{"formula": "CIrLaSi", "sg": "P4/nmm, #129", "xc": "MACE-MPA-0 (machine-learned potential)", "formation energy [eV/atom]": -0.65}
{"formula": "CdHgS5Zn3", "sg": "Imm2, #44", "xc": "PBEsol", "bulk modulus [GPa]": 71}
{"formula": "Ba3O9SnTi2", "sg": "P-3m1, #164", "xc": "PBEsol", "lowest optical phonon at the zone centre (negative if imaginary) [cm⁻¹]": 85.62, "mean electronic relative permittivity": 5.735, "long-wavelength refractive index (mean over directions)": 2.395, "birefringence (extraordinary less ordinary index)": -0.023}
{"formula": "InAu2Sb", "sg": "Pm", "case": "-0.75% uniaxial strain along [010]", "xc": "HSE06", "remark": "doubtful: it relaxed to a cell whose proportions differ from the given one's by over 8%", "lowest optical phonon at the zone centre (negative if imaginary) [cm⁻¹]": 42.33}
{"formula": "CsAuZrF6", "sg": "C2", "case": "on the lattice of CsInZrF6", "xc": "HSE06", "theoretical smallest direct gap [eV]": 3.651}
{"formula": "As2Rh3", "sg": "P-4m2, #115", "xc": "HSE06", "density of states within about 0.4 eV of the Fermi level [states/eV per atom]": 0.352, "highest zone-centre vibration of the computed cell [cm⁻¹]": 275.6}
{"formula": "Ag2MgS4Si", "sg": "I-42m, #121", "case": "1 GPa", "xc": "r²SCAN+D3(BJ)", "lowest optical phonon at the zone centre (negative if imaginary) [cm⁻¹]": 46.96, "mean electronic relative permittivity": 5.344, "long-wavelength refractive index (mean over directions)": 2.312, "birefringence (extraordinary less ordinary index)": 0.150}
{"formula": "Ti2MoRu", "sg": "P4/mmm", "xc": "rev-vdW-DF2", "volume [Å³/atom]": 15.0}
{"formula": "AgAsEu4", "sg": "Cmmm, #65", "xc": "rVV10", "magnetic moment [μB/atom]": 4.90}
{"formula": "CaPtP", "sg": "P-6m2", "xc": "PBEsol", "resistivity times mean free path, ρλ (in the basal plane) [10⁻¹⁶ Ω m²]": 10.08, "resistivity times mean free path, ρλ (along c) [10⁻¹⁶ Ω m²]": 33.45}
{"formula": "brannerite-type copper(II) metavanadate", "sg": "C2/m, #12", "xc": "r2SCAN", "remark": "doubtful: the cells may differ in a second way, such as a distortion that only some of them made, so their differences needn't come from the stated change; without LO-TO splitting", "highest zone-center phonon [cm-1]": 938}
{"formula": "Li4AuI2Cl", "sg": "P2/m", "xc": "r2SCAN", "mean electronic relative permittivity": 4.680, "long-wavelength refractive index (mean over directions)": 2.163}